Computed values

the reaction CH3OH* → CH2OH* + H* on Mo(110) precovered with 1.8 CH2CHCHCH2 per nm², 1.12 nm² cell by rev-vdW-DF2 (remark: this method missed its lab check on clean surfaces' barriers; the layer has a lower arrangement that the search missed) -> forward activation barrier from the adsorbed reactant 0.76 eV, reverse barrier referenced to the products adsorbed separately 1.50 eV, change in apparent activation energy relative to the clean surface, both measured from the gas phase 0.19 eV
loss of one I atom from adsorbed CH3CH2I to the Ru(0001) surface, leaving C2H5* and I*, at a PF3 precoverage of 2.9 per nm², 1.02 nm² cell by RPBE//rev-vdW-DF2 -> forward activation barrier from the adsorbed reactant 0.79 eV, reverse barrier referenced to the products adsorbed separately 1.99 eV, change in apparent activation energy relative to the clean surface, both measured from the gas phase 0.71 eV
the reaction (Cp)* → cyclo[CCHCHCHCH]* + H* on Al/Ru-terminated RuAl(110) by RPBE//rev-vdW-DF2 -> forward activation barrier from the adsorbed reactant 0.53 eV
CH3NC(CH3)NCH2* dissociation to CH3NC(CH3)NCH* + H* at the (111) surface of copper by r2SCAN+rVV10//rev-vdW-DF2 (remark: the same calculation in rev-vdW-DF2 missed its lab check) -> forward activation barrier from the adsorbed reactant 1.11 eV, energy of the activated complex relative to the reactant in the gas phase -0.92 eV
surface reaction CH2N_ads → CH2_ads + N_ads on tetragonal MoSi2(110) terminated by both Mo and Si atoms by r2SCAN+rVV10//rev-vdW-DF2 (remark: the same calculation in rev-vdW-DF2 missed its lab check) -> forward activation barrier from the adsorbed reactant 1.35 eV
CH3CH2I(ads) → CH2CH2I(ads) + H(ads) on Ir(111) at a F precoverage of 11.6 nm⁻², 1.03 nm² cell by r2SCAN+rVV10//rev-vdW-DF2 (remark: the same calculation in rev-vdW-DF2 missed its lab check on clean surfaces' barriers) -> forward activation barrier from the adsorbed reactant 0.94 eV, reverse barrier referenced to the products adsorbed separately 1.05 eV, change in apparent activation energy relative to the clean surface, both measured from the gas phase -0.60 eV
cleavage of CF2C(O)CHC(CF3)O* into CF3C(O)CHC(CF)O* and F* on the Al/Cu-terminated (101) surface of θ-phase CuAl2 by RPBE//rev-vdW-DF2 (remark: the saddle has no imaginary mode on a rigid slab) -> forward activation barrier from the adsorbed reactant 0.58 eV
the reaction cyclo[C(CHCH3)CH(O)CHCHCH]* → cyclo[C(CHCH2)CH(O)CHCHCH]* + H* on Rh(100) by optB88-vdW//rev-vdW-DF2 (remark: the same calculation in rev-vdW-DF2 missed its lab check) -> forward activation barrier from the adsorbed reactant 0.48 eV
the reaction SiF2CH3* → SiFCH3* + F* on Si-terminated HfSi(210) (axes b < c < a) by optB88-vdW//rev-vdW-DF2 (remark: the same calculation in rev-vdW-DF2 missed its lab check) -> forward activation barrier from the adsorbed reactant 0.20 eV
reaction CH3NCH* → CH3N* + CH* on Al-terminated D0₂₃-ZrAl3(110) by r2SCAN+rVV10//rev-vdW-DF2 (remark: the same calculation in rev-vdW-DF2 missed its lab check) -> forward activation barrier from the adsorbed reactant 0.93 eV
the reaction HMe-amd* → Me-amd* + H* on Al-terminated Ni2Al3(10-11), HMe-amd: N,N'-dimethylacetamidine, Me-amd: N,N'-dimethylacetamidinate by optB88-vdW//rev-vdW-DF2 (remark: the same calculation in rev-vdW-DF2 missed its lab check) -> forward activation barrier from the adsorbed reactant 1.07 eV, energy of the activated complex relative to the reactant in the gas phase -1.62 eV
the reaction SiH2I2* → SiH2I* + I* on Si-terminated C54-TiSi2(111) precovered with 10.3 CH3 per nm², 1.36 nm² cell by RPBE//rev-vdW-DF2 (remark: the surface itself rearranges; the layer rearranges into a lower form than its reference; the layer has a lower arrangement that the search missed; counts from the reactant's rearranged layer; may include a further rebuilding of the surface; the barrier may be too low, as DFT didn't follow the whole path; the reactant is unbound in this method, so this means little) -> forward activation barrier from the adsorbed reactant 1.93 eV
reaction Hf(cyclo[CCHCHCHCH])Cp(NH)* → Hf(cyclo[CCHCHCHCH])(Cp)* + NH* on Hf/N-terminated HfN(100) by rev-vdW-DF2 (remark: this method missed its lab check) -> forward activation barrier from the adsorbed reactant 2.28 eV
reaction Si(CH3)2(N(C(CH3)(NCH(CH3)2))(CH(CH3)2))* → Si(CH3)(N(C(CH3)(NCH(CH3)2))(CH(CH3)2))* + CH3* on Co(0001) by rev-vdW-DF2 (remark: this method missed its lab check) -> forward activation barrier from the adsorbed reactant 0.76 eV
SiH3N(CH3)2* → SiH2N(CH3)2* + H* on Ru/Si-terminated CsCl-type RuSi(110) with 14.4 Si/nm² preadsorbed, 0.97 nm² cell by r2SCAN+rVV10//rev-vdW-DF2 (remark: the same calculation in rev-vdW-DF2 missed its lab check on clean surfaces' barriers; the surface itself rearranges) -> forward activation barrier from the adsorbed reactant 0.89 eV, energy of the activated complex relative to the reactant in the gas phase 0.17 eV
TiI4* → TiI3* + I* on Ti-precovered, Al-terminated Al3Ti(110) (17.9 Ti/nm²), 1.4 nm² cell by r2SCAN+rVV10//rev-vdW-DF2 (remark: the same calculation in rev-vdW-DF2 missed its lab check on clean surfaces' barriers; may include the slab's own magnetism; the program warned about an electronic state; it may split as it lands; the top lies below the separated reactants or products) -> forward activation barrier from the adsorbed reactant -0.03 eV